Calculated properties

Q: What does DFT (LDA) give for Co5Al (Cmmm, no. 65)?
A: The DOS within ~0.2 eV of E_F is 1.457 states/eV per atom, the spin polarisation in the vicinity of the Fermi level is -61.04 % and the largest local magnetic moment (spin contribution) is 1.326 μB.

Task: estimate the rVV10 result for 1T-NbTe2 (+2.25% uniaxial deformation along [11-20]).
Answer: DOS within ~0.2 eV of E_F 0.734 states/eV per atom, mean Fermi speed 3.965 10⁵ m/s, E(ε) − E(0) 3.368 meV atom⁻¹ and uniaxial normal stress (compression negative) 1.732 GPa

Q: What does DFT-PBEsol give for BaSrFe2C6 (Fm-3m)?
A: The DOS within ~0.2 eV of E_F is 0.876 states/eV per atom, the spin polarisation in the vicinity of the Fermi level is 25.66 % and the largest local magnetic moment (spin contribution) is 0.938 μB.

Q: What does rVV10 give for MnCoNi4 (Pmm2, no. 25) (at p = 5 GPa)?
A: The DOS within ~0.2 eV of E_F is 1.494 states/eV per atom, the spin polarisation in the vicinity of the Fermi level is -21.69 % and the largest local magnetic moment (spin contribution) is 2.701 μB.

Task: estimate the vdW-DF-cx result for Ba2CoSi (R3m, no. 160).
Answer: DOS within ~0.2 eV of E_F 1.087 states/eV per atom and mean Fermi speed 2.456 10⁵ m/s

Q: What does vdW-DF-C09 give for Rb3ZnF6 (P-1) (on the lattice of K3ZnF6)?
A: The DOS within ~0.2 eV of E_F is 0.757 states/eV per atom.

Task: estimate the DFT-HSE06 result for NiAlCu2 (I-4m2, no. 119).
Answer: DOS within ~0.2 eV of E_F 0.319 states/eV per atom and mean Fermi speed 9.582 10⁵ m/s

Q: What does DFT-PBEsol give for Hf3ZrC (Pm-3m)?
A: The DOS within ~0.2 eV of E_F is 1.249 states/eV per atom, the polycrystalline shear modulus in the Voigt-Reuss-Hill approximation is 63.85 GPa, the Young's modulus (Voigt–Reuss–Hill average) is 167.1 GPa, the stiffness matrix element C11 is 228.2 GPa, the stiffness matrix element C12 is 103.7 GPa and the stiffness matrix element C44 is 64.93 GPa.